DFT results

Crystal  Space group  Functional  Result
(As4SeS2)(As4S3)2  Cm  r2SCAN+rVV10  volume 26 Å^3/atom
YAlI2Br4  P-1  r2SCAN+D4  calculated band gap 2.1 eV